Calculated properties

HSE06 run on NiTiGe half-Heusler, +1.6% [111] uniaxial strain finished: effective mass of electrons = 0.64 m_0
r²SCAN run on PbHgMg4Se4Te2 (Cm), (010) biaxial strain, ε = -3% finished: effective mass of electrons = 0.25 m_0
GLLB-SC run on β-tridymite SiO2, shear strain of +2.4% between the [1-100] and [0001] directions finished: effective mass of electrons = 0.62 m_0; vs experimental value: SiO2 (amorphous): electron mass = 0.5 m_e (film, tunnelling effective mass, thermally grown thin oxide, Fowler-Nordheim tunnelling)
rVV10 run on C3H8ClNO4 (P2_1/c), 2 GPa finished: effective mass of electrons = 1.56 m_0